{"compound": "pristine Cu(111)", "system": "HfCl4 adsorbed on a full inhibitor layer of diethyl disulfide (bound by Et2S2 → 2 C2H5S*; 2.7 per nm²), less one molecule per cell,, 1.48 nm² surface unit cell", "method": "transition-state theory on r2SCAN+rVV10", "remark": "not checked against measurements; the inhibitors move aside, over an unknown barrier; the reference layer relaxed to a lower form; with estimated vibrations", "molecular desorption activation energy from the local Arrhenius slope at 250 °C [eV]": 1.72, "log10 A (s⁻¹), molecular desorption, 250 °C": 16.8, "common logarithm of k_des in s⁻¹ for the molecularly adsorbed species leaving intact at 150 °C": -3.7, "common logarithm of k_des in s⁻¹ for the molecularly adsorbed species leaving intact at 250 °C": 0.2, "common logarithm of k_des in s⁻¹ for the molecularly adsorbed species leaving intact at 350 °C": 2.9}
{"compound": "amorphous SiO2 with 4.1 OH per nm²", "system": "reaction O-[C3H9Si]* + Cu(dmap)2 → O-Cu(dmap)* + [C3H9Si]dmap (Cu(dmap)2 = bis(1-dimethylamino-2-propoxo)copper) at a full inhibitor layer of (dimethylamino)trimethylsilane (bound by SiMe3(NMe2) + H* → SiC3H9* + C2H7N; 2.8 per nm²), less one molecule per cell,, 1.45 nm² cell", "method": "optB88-vdW//r2SCAN+rVV10", "remark": "not checked against measurements; an unconfirmed saddle; one patch of a glass that a learned potential made; the slab has a lower form", "TS energy relative to separated reactants [eV]": 0.77, "transition-state energy relative to the adsorbed state [eV]": 2.20}